With r2SCAN+rVV10, we obtain for a short-circuited W(110)/Hf0.5Zr0.5O2(001)/W(110) capacitor with a polar Pca2_1 film (8 cation planes thick, ordered alloy, bcc W strained to fit the film, abrupt single-domain model, polarization counted from cubic fluorite, with 1 O added for each outermost cation at its top interface, polarized away from the top interface, at the interface that the polarization points toward) (remark: not checked against measurements) an areal number density of film Hf to electrode W contacts of 15.1 per nm², a min. contact length (film Hf to electrode W) of 2.85 Å and a mean contact distance d(Hf_film–W_electrode) of 3.31 Å.
Calculations on a H interstitial defect (H_i) in monoclinic ZrO2 (charge state +1) with DFT (r2SCAN) (remark: such values missed their lab check, which had only other elements) yield a Zr 3d initial-state CLS (binding-energy scale, perfect-crystal reference) of one atom at a distance of 2.4 Å from the defect centre of 0.29 eV, a Zr 3d initial-state CLS (binding-energy scale, perfect-crystal reference) of one atom at a distance of 2.6 Å from the defect centre of 0.28 eV, a Zr 3d initial-state CLS (binding-energy scale, perfect-crystal reference) of one atom at a distance of 2.7 Å from the defect centre of 0.35 eV, a Zr 3d initial-state CLS (binding-energy scale, perfect-crystal reference) of one atom at a distance of 2.9 Å from the defect centre of 0.17 eV and an initial-state Zr 3d core-level binding-energy shift relative to the perfect crystal, averaged over 2 atoms 3.0 Å from the defect center of 0.14 eV.
Calculations on an N atom (in C6H18HfN3; bonded to 2 H and Hf; accepting an H bond from N) of the adsorbed product of the step N-Hf(NEtMe)3* + NH3 → N-Hf(NH2)(NEtMe)2* + HNEtMe (earlier: Hf(NEtMe)4 binds at N-H and loses NEtMe as HNEtMe) on NH2- and NH-covered beta-phase Si3N4(0001) (6.0 and 6.0 per nm², respectively) (0.67 nm⁻² coverage) with r2SCAN ΔSCF on r2SCAN+rVV10 geometries (remark: not checked against measurements; the product may have lower forms) yield a XPS chemical shift of N 1s vs. N bonded to 3 H in NH3(g) of -4.29 eV, an initial-state component of the N 1s binding energy shift with respect to N coordinated by 3 H atoms in gaseous NH3 of -1.63 eV and a final-state contribution to the N 1s core-level shift relative to N bonded to 3 H in gas-phase NH3 of -2.66 eV.
Calculations on the band of the O-H stretch of weakly hydrogen-bonded OH bonded to Si (2 modes per cell) at the reacting site before the step O-H* + HfCp(NMe2)3 → O-Hf(C5H5)(NMe2)2* + HNMe2 on Q³ α-cristobalite SiO2(101) surface (4.9 SiOH nm⁻²) (1.6 nm² supercell) with rev-vdW-DF2 yield an average length of the bonds undergoing the stretching vibration of 0.981 Å.
With rev-vdW-DF2, we obtain for loss of one H atom from adsorbed CH3C(CH2)NCHC to the surface, forming CH2C(CH2)NCHC* and H*, on Si-terminated NiSi2(111) a C-H bond length in the transition state (breaking bond) of 1.65 Å, a magnitude of the imaginary frequency at the transition state in the rigid-slab approximation of 697 cm⁻¹, a transition-state net Bader charge of the adsorbate of -2.31 e and a zero-point energy contribution to the forward activation barrier of -0.15 eV.
With r2SCAN+rVV10, we obtain for HNMe2 adsorbed on amorphous HfO2 with 6.7 F per nm² (molecular adsorption, coverage 0.84 nm⁻²) (remark: one small patch, and a learned potential made the glass; the surface is metastable, as it has a lower form; a bond of the surface opens) a shortest N-Hf bond length between adsorbate and surface of 2.36 Å, a shortest donor-H-to-acceptor distance in N-H···F hydrogen bonds from the adsorbate of 2.08 Å, a largest adsorption-induced change in C-N bond length of 0.028 Å and a largest adsorption-induced change in C-H bond length of -0.010 Å.
With ωB97X-D3(BJ), we obtain for gaseous CoH(CO)3⁺ (doublet, cation of: tricarbonylhydridocobalt) a vibrational zero-point energy of 0.885 eV, a lowest harmonic vibrational frequency of 85 cm⁻¹ and an ω_max (harmonic) of 2332 cm⁻¹.
With hybrid DFT (HSE06), we obtain for polar orthorhombic (Pca21) Hf0.5Zr0.5O2 with La on 12.5% of the cation sites, Ge on 6.25% of the cation sites and compensating vacancies on 3.12% of the O sites (stress-free, one quasi-random Hf13Zr13La4Ge2O62 cell, single domain, axis 1 the long one and 3 along the polarization as counted from fluorite) (remark: not checked against measurements; the polar phase is strongly distorted) a piezoelectric tensor component d33 of -1.0 pm/V, a piezoelectric tensor component d31 of -1.7 pm/V, a piezoelectric tensor component d32 of -0.6 pm/V, a piezoelectric tensor component d15 of 5.6 pm/V, a piezoelectric tensor component d24 of 20.1 pm/V and a clamped-film piezoelectric coefficient d33,f along c of -1.73 pm/V.
With r2SCAN ΔSCF, we obtain for a vacancy of Ga next to interstitial H in InGaZnO4 [P2/m] (Ga and Zn ordered in rows, charge -2, atom: O with 1 H at 0.99 Å, 2 Zn at 2.01 Å and 1 Ga at 2.14 Å, 1.0 Å from the defect) (remark: such values missed their lab check) an O 1s XPS chemical shift vs. the equivalent site in the defect-free crystal of 0.67 eV, a ΔEB(O 1s) relative to the perfect-crystal O site average of 0.75 eV, an initial-state contribution to the O 1s core-level shift relative to the same site in the perfect crystal of 0.06 eV and a ΔEB(O 1s) due to final-state effects (vs. the same site in the pristine host) of 0.61 eV.
Calculations on an O atom (bonded to 2 In and 1 Ga; 3.23 Å from the defect) at interstitial H (charge -1; as H on metal; nearest metals In at 1.8 Å, In at 2.6 Å, In at 3.2 Å, In at 3.4 Å and Ga at 3.4 Å) in amorphous mixed oxide of indium, gallium and zinc in the atomic proportions 1:2:1 with LAK on r2SCAN geometries (remark: such values missed their lab check; a learned potential made the glass; usually not the lowest form at this charge) yield an electric quadrupole coupling constant C_Q of the O-17 nucleus of 3.74 MHz.
With HSE06 on r2SCAN geometries, we obtain for an O atom (bonded to 1 In and 2 Ga at 1.86 to 2.15 Å) in amorphous mixed oxide of indium, gallium and zinc in the atomic proportions 4:2:3 (defect-free, melt-quenched sample 2) (remark: such values missed their lab check; a learned potential made the glass) an electric quadrupole coupling constant C_Q of the O-17 nucleus of 5.61 MHz.
With r2SCAN+rVV10, we obtain for Cr single atom on pristine 1H-phase WSe2 monolayer, free-standing (transition-state structure for through-plane migration across the sheet) an energy cost of deforming the sheet of 5.58 eV.
Calculations on an O atom (bonded to 4 In at 2.09 to 2.40 Å) in amorphous mixed oxide of indium, gallium and zinc in the atomic proportions 3:1:2 (defect-free, melt-quenched sample 6) with DFT (r2SCAN) (remark: such values missed their lab check; a learned potential made the glass) yield an electric quadrupole coupling constant C_Q of the O-17 nucleus of 1.93 MHz and a quadrupole asymmetry parameter η of 0.55.
With B3LYP-D4/C-PCM with no outer waters, we obtain for [Cu(C2H4NO2)(H2O)4]⁺ dissolved in water (octahedral, doublet, ligand bound by 1 amine N and 1 carboxyl O; ligand, in any protonation state: glycinate) a max. harmonic vib. freq. of 3846 cm⁻¹.
With HSE06 on r2SCAN geometries, we obtain for a Ga atom (bonded to 5 O; 3.42 Å from the defect) at an O vacancy holding one H (charge +1; as H on metal; the missing O was bonded to 3 Ga; nearest metals Ga at 1.7 Å, Ga at 1.9 Å, Ga at 2.1 Å, Ga at 3.3 Å and Ga at 3.4 Å) in amorphous Ga2O3 (remark: such values missed their lab check; a learned potential made the glass) a quadrupole interaction constant C_Q of the ⁷¹Ga nucleus of -13.4 MHz.
With DFT (r2SCAN), we obtain for tetragonal (P42/nmc) ZrO2 with Ge on 12.5% of the cation sites, with the dopants filling adjacent cation planes in turn, normal to the polar phase's b axis (stress-free, Zr28Ge4O64 cell) (remark: not checked against measurements) a smallest pseudocubic lattice constant of 5.034 Å, a median of the three pseudocubic lattice parameters of 5.089 Å and a largest of the three pseudocubic cell lengths of 5.192 Å.